Calculated properties

vdW-DF-cx run on tetragonal Ba-Cu-Ga compound BaCu₂Ga₂ [I4/mmm, No. 139] finished: volume = 20.1 Å³ per atom
r2SCAN run on tetragonal Pd-Ni-Al compound PdNi₂Al [P4/mmm, No. 123], at 7.5 GPa finished: volume = 11.8 Å³ per atom
vdW-DF3-opt2 run on triclinic platinum germanide Pt₅Ge [P1̄, No. 2] finished: volume = 15.4 Å³ per atom
PET-OMAD-S (machine-learned potential) run on monoclinic Ag-In-Sn compound Ag₁₀InSn [C2/m, No. 12] finished: volume = 17.5 Å³ per atom
r²SCAN+D3(BJ) run on TiMoS2Te2 [P3m1] finished: volume = 22.3 Å³ per atom
PBEsol run on orthorhombic W-Co-Pt compound WCoPt [Imm2, No. 44], +2% axial strain in the [010] direction finished: volume = 13.5 Å³ per atom
HSE03 run on Sc2ZrZnC [P4/mmm] finished: volume = 18.1 Å³ per atom
r²SCAN+SOC run on Ta2W4Mo [R-3m] finished: volume = 16.4 Å³ per atom